DFT results

HSE06 hybrid DFT predicts that In_Hg in Rb2NaHgF6 (space group Fm-3m) (sublattice concentration 1/4) (remark: doubtful: the average over energy may be far from the value at the Fermi level itself, and can even change the other way) has an electronic density of states near the Fermi level (within about 0.4 eV) of 0.376 states/eV per atom.

r2SCAN meta-GGA gives Mg4SiGeO8 (space group F-43m) a cell volume per atom of 10 A^3/atom.

PBEsol+DMFT predicts that MnPd3Al4 (space group P4/mmm) has a maximum PM-phase persistent d-shell moment of 1.671 μB, a max. instantaneous d moment of 2.430 μB and a m*/m_band of 2.677.

HSE06 hybrid DFT predicts that Ge_O (2-fold site) in β-ZnMoO4 (doped with 6.25% germanium) has an average distance from the dopant site to its nearest neighbor of 1.838 Å and a change in cell volume per atom of 12.70 %.

DFT (PBEsol) predicts that Ti6WO12 (space group R-3) has a Voigt–Reuss–Hill shear modulus of 53.71 GPa, a Hill Young's modulus E_H of 147.3 GPa, a second-order elastic constant C11 of 268.2 GPa, a second-order elastic constant C12 of 183.8 GPa, a second-order elastic constant C13 of 128.7 GPa and a second-order elastic constant C33 of 297.9 GPa.

r2SCAN meta-GGA predicts that NaHf2VF11 (space group C2/m) has a maximum local spin moment of 2.426 μB.

DFT (PBEsol) predicts that Ru_Ti in C54-TiSi2 (sublattice concentration 1/12) has an electronic density of states near the Fermi level (within about 0.4 eV) of 0.332 states/eV per atom.

DFT (PBEsol) gives Sc4CN (space group C2/m) (remark: without LO-TO splitting) a top zone-centre optical mode of 570 cm^-1.

HSE06 hybrid DFT predicts that V5Ir (100) (space group Cmmm) (4.3 Å slab) has an electronic density of states near the Fermi level (within about 0.2 eV) of 0.642 states/eV per atom.

DFT (PBEsol) predicts that Ni_Al in NiAs-type AlAs (space group P63/mmc) (sublattice concentration 1/18) has a ΔE_sub of 0.7 eV.

r2SCAN meta-GGA gives TaFePt2 (100) (space group I4/mmm) (3.8 Å slab) (remark: doubtful) a surface energy per unit area of 2.5 J/m^2.

DFT-LDA predicts that Hf substituting for Zr in hexagonal ZrP (space group P63/mmc) (1 in 16) (remark: doubtful: it includes the strain energy of another functional's geometry) has a ΔE_sub of 0.2 eV.

r2SCAN+SOC predicts that Ta substituting for Nb in Ti2NbZn (space group P4/mmm) (1 in 8) (remark: doubtful: it includes the strain energy of another functional's geometry) has a ΔE_sub of 0.2 eV.

HSE06 hybrid DFT predicts that In3AlAs2Sb2 (space group R3m) has an enthalpy of formation of -0.3 eV/atom.

DFT (PBEsol) gives the (10-10) surface of Co3Pd (space group P63/mmc) (8.9 Å film) an E_vac − E_F of 4.9 eV.

WC gives ordered Ga0.5Al0.5P0.25As0.75 (space group Pmm2) a calculated bandgap of 1.1 eV.